1. TiCr2RuC2 (#194): HSE06 hybrid DFT calculated band-gap energy 0.00 eV
2. Y2ZnSnO6 (#12), pressure: 2.5 GPa: DD-RSH-CAM calculated band-gap energy 5.63 eV
3. NaBeAs (P63/mmc), +2% biaxial strain in the (10-10) plane, other dimensions held: HSE06 hybrid DFT calculated band-gap energy 1.93 eV
4. C9H5F3MoO3 (#1), pressure: 8 GPa: r²SCAN+D3(BJ)-ATM calculated band-gap energy 3.36 eV
5. AgCuHgSnTe4 (#82), uniaxially strained by -1.5% along [100]: PBEsol0 (remark: doubtful: the run may have ended in a false, metastable or unconverged electronic or spin state) calculated band-gap energy 0.19 eV
6. CsLuTe2 (#194): BEEF-vdW calculated band-gap energy 1.53 eV
7. ZrSe3 (Cmcm), -1% biaxial strain in the (010) plane: rev-vdW-DF2 calculated band-gap energy 0.00 eV; vs observed: unstrained ZrSe3 (ZrSe3 type, P21/m): optical gap 1.2 eV (optical absorption)
8. Ca2CuGa3Al4 (#115): optB88-vdW calculated band-gap energy 0.00 eV
9. Cr2TiNbN4 (#8): DFT (PBEsol) calculated band-gap energy 0.00 eV
10. silicon(IV) selenide (#122), pressure: 6 GPa: r2SCAN meta-GGA calculated band-gap energy 2.07 eV; vs observed: SiSe2 (phase not stated) at ambient pressure: band gap 2.4 eV
11. AgInOS (#14), lattice fixed to that of AgGaOS: evGW0@r²SCAN calculated band-gap energy 1.53 eV
12. AlSiSb (#156): HSE06 hybrid DFT calculated band-gap energy 0.60 eV